A free-standing 0.84 nm thick (110) film of RhAl in Pm-3m (4 atomic layers, 300 K, current along [001]) was studied in RPBE on rescaled r2SCAN geometries (remark: not checked against measurements), where its ballistic conductance per width equals 7.67 G₀/nm, its ballistic conductance per cross-sectional area equals 0.696 ×10¹⁵ S/m², its ratio to the bulk's ballistic conductance per area equals 1.45 and its ratio to the bulk's conductivity (at the same constant relaxation time) equals 1.13.
Within RPBE on rescaled r2SCAN geometries, a suspended (11-20)-oriented film, 1.17 nm in thickness, of hexagonal WC (tungsten monocarbide) in P-6m2, hexagonal (8 ML, T = 300 K, I ∥ [1-100]) (remark: not checked against measurements; functionals differ widely on its moments) is found to have a ballistic conductance per width of 4.44 G₀/nm, a ballistic conductance per cross-sectional area of 0.293 ×10¹⁵ S/m², a ratio to the bulk's ballistic conductance per area of 1.07, a ratio to the bulk's conductivity (at the same constant relaxation time) of 0.734 and a share of the ballistic conductance in the majority spin channel of 56 %.
Within RPBE on rescaled r2SCAN geometries, a suspended (111)-oriented film, 1.89 nm in thickness, of cubic Al3Sc (scandium trialuminide) in Pm-3m, cubic (8 atomic planes, ordered array of 3.5 H adatoms per nm² on the upper surface, at 300 K, current flow in the [1-21] direction) (remark: not checked against measurements) is found to have a ballistic conductance per width (Fermi level shifted by -0.2 eV) of 10.0 G₀/nm, a ballistic conductance per width (Fermi level shifted by -0.1 eV) of 8.90 G₀/nm, a ballistic conductance per width (Fermi level shifted by +0.1 eV) of 8.83 G₀/nm and a ballistic conductance per width (Fermi level shifted by +0.2 eV) of 8.90 G₀/nm.
A suspended (101)-oriented film, 0.59 nm in thickness, of tetragonal MoSi2 (moly disilicide) in I4/mmm, tetragonal (6 atomic layers, Si termination top and bottom, bulk-truncated d_12(Si–Mo) = 0.99 Å, ordered Cl adatoms (7.4 nm⁻²) on the top face only, 300 K, I ∥ [1-1-1]) was studied in PBEsol on rescaled r2SCAN geometries (remark: not checked against measurements; the adsorbed atoms are so close that they probably repel and overlap), where its ballistic conductance per width equals 2.70 G₀/nm, its ballistic conductance per cross-sectional area equals 0.354 ×10¹⁵ S/m², its ratio to the bulk's ballistic conductance per area equals 2.28, its ratio to the bulk's conductivity (at the same constant relaxation time) equals 1.36 and its ratio to the clean film's ballistic conductance (along the same crystal direction) equals 0.597.
Within RPBE on rescaled r2SCAN geometries, a suspended (100)-oriented film, 1.29 nm in thickness, of cubic NiAl (nickel monoaluminide) in Pm-3m, cubic (thickness 9 atomic layers, two Al-terminated surfaces, plus an ordered top-side O adlayer, areal density 6.1 at./nm², T = 300 K, I ∥ [011]) (remark: not checked against measurements) is found to have a ballistic conductance per width (Fermi level shifted by -0.2 eV) of 13.9 G₀/nm, a ballistic conductance per width (Fermi level shifted by -0.1 eV) of 13.7 G₀/nm, a ballistic conductance per width (Fermi level shifted by +0.1 eV) of 14.4 G₀/nm and a ballistic conductance per width (Fermi level shifted by +0.2 eV) of 14.9 G₀/nm.
A free-standing 1.51 nm thick (0001) film of Os in P63/mmc (7 atomic layers, 300 K, current along [1-100]) was studied in PBEsol + non-self-consistent spin-orbit coupling on rescaled r2SCAN geometries (remark: not checked against measurements), where its ballistic conductance per width (Fermi level shifted by -0.2 eV) equals 24.7 G₀/nm, its ballistic conductance per width (Fermi level shifted by -0.1 eV) equals 24.6 G₀/nm, its ballistic conductance per width (Fermi level shifted by +0.1 eV) equals 26.4 G₀/nm and its ballistic conductance per width (Fermi level shifted by +0.2 eV) equals 25.7 G₀/nm.
Within DFT-r2SCAN, a suspended (100)-oriented film, 0.63 nm in thickness, of cubic Mo (molybdenum) in Im-3m, cubic (4 atomic planes, ordered array of 10.1 Cl adatoms per nm² on the upper surface, at 300 K, current flow in the [011] direction) (remark: not checked against measurements; the adsorbed atoms are so close that they probably repel and overlap) is found to have a ballistic conductance per width (Fermi level shifted by -0.2 eV) of 7.31 G₀/nm, a ballistic conductance per width (Fermi level shifted by -0.1 eV) of 5.77 G₀/nm, a ballistic conductance per width (Fermi level shifted by +0.1 eV) of 6.54 G₀/nm and a ballistic conductance per width (Fermi level shifted by +0.2 eV) of 7.41 G₀/nm.
Within PBEsol + non-self-consistent spin-orbit coupling on rescaled r2SCAN geometries, a suspended (100)-oriented film, 1.83 nm in thickness, of cubic ZrN (zirconium(III) nitride) in Fm-3m, cubic (8 ML, T = 300 K, I ∥ [011]) (remark: not checked against measurements) is found to have a ballistic conductance per width (Fermi level shifted by -0.2 eV) of 22.5 G₀/nm, a ballistic conductance per width (Fermi level shifted by -0.1 eV) of 23.3 G₀/nm, a ballistic conductance per width (Fermi level shifted by +0.1 eV) of 24.2 G₀/nm and a ballistic conductance per width (Fermi level shifted by +0.2 eV) of 25.6 G₀/nm.
Within RPBE on rescaled r2SCAN geometries, a suspended (110)-oriented film, 2.96 nm in thickness, of cubic Al (aluminium) in Fm-3m, cubic (21 ML, T = 300 K, I ∥ [1-10]) (remark: not checked against measurements) is found to have a ballistic conductance per width (Fermi level shifted by -0.2 eV) of 47.3 G₀/nm, a ballistic conductance per width (Fermi level shifted by -0.1 eV) of 49.0 G₀/nm, a ballistic conductance per width (Fermi level shifted by +0.1 eV) of 50.1 G₀/nm and a ballistic conductance per width (Fermi level shifted by +0.2 eV) of 51.0 G₀/nm.
Within RPBE on rescaled r2SCAN geometries, a suspended (100)-oriented film, 1.16 nm in thickness, of cubic Ir (iridium) in Fm-3m, cubic (6 ML, T = 300 K, I ∥ [011]) (remark: not checked against measurements) is found to have a ballistic conductance per width (Fermi level shifted by -0.2 eV) of 26.2 G₀/nm, a ballistic conductance per width (Fermi level shifted by -0.1 eV) of 25.9 G₀/nm, a ballistic conductance per width (Fermi level shifted by +0.1 eV) of 23.9 G₀/nm and a ballistic conductance per width (Fermi level shifted by +0.2 eV) of 23.9 G₀/nm.
Within RPBE on rescaled r2SCAN geometries, a suspended (111)-oriented film, 0.62 nm in thickness, of cubic Cu (copper) in Fm-3m, cubic (3 ML, T = 300 K, I ∥ [10-1]) (remark: not checked against measurements) is found to have a ballistic conductance per width (Fermi level shifted by -0.2 eV) of 9.46 G₀/nm, a ballistic conductance per width (Fermi level shifted by -0.1 eV) of 9.63 G₀/nm, a ballistic conductance per width (Fermi level shifted by +0.1 eV) of 10.3 G₀/nm and a ballistic conductance per width (Fermi level shifted by +0.2 eV) of 10.2 G₀/nm.
A free-standing 1.04 nm thick (100) film of RuAl in Pm-3m (7 atomic layers, both faces Al-terminated, with 5.6 Cl atoms/nm² adsorbed in an ordered layer on the top face, 300 K, current along [010]) was studied in DFT-r2SCAN (remark: not checked against measurements), where its ballistic conductance per width (Fermi level shifted by -0.2 eV) equals 11.8 G₀/nm, its ballistic conductance per width (Fermi level shifted by -0.1 eV) equals 11.3 G₀/nm, its ballistic conductance per width (Fermi level shifted by +0.1 eV) equals 8.21 G₀/nm and its ballistic conductance per width (Fermi level shifted by +0.2 eV) equals 7.61 G₀/nm.